Simulation summary

We ran r2SCAN+rVV10 on Se1 Te1 Zr1 (P6_3mc) and found that its B/G is 1.87, its longitudinal wave speed cL is 2.95 km/s, its vt is 1.65 km/s, its Debye sound velocity vD is 1.84 km/s, its Debye temperature TD is 178 K and its κL,min is 0.37 W/m·K.
We ran r2SCAN meta-GGA on Ag3 In1 Sn4 Sr2 (P-4m2) (remark: metallic, and in good metals electrons carry most of the heat) and found that its B/G is 2.44, its longitudinal wave speed cL is 3.53 km/s, its vt is 1.81 km/s, its Debye sound velocity vD is 2.03 km/s, its Debye temperature TD is 204 K and its κL,min is 0.45 W/m·K.
When La5GeBi4 (I4/m) is calculated with r2SCAN+rVV10 (remark: metallic, and in good metals electrons carry most of the heat), the B/G is 2.21, the longitudinal wave speed cL is 3.37 km/s, the vt is 1.79 km/s, the Debye sound velocity vD is 2.00 km/s, the Debye temperature TD is 182 K and the κL,min is 0.36 W/m·K.
When O4 Sn1 Sr2 (Pbam) is calculated with r2SCAN meta-GGA, the B/G is 2.02, the longitudinal wave speed cL is 5.80 km/s, the vt is 3.16 km/s, the Debye sound velocity vD is 3.53 km/s, the Debye temperature TD is 428 K and the κL,min is 1.1 W/m·K.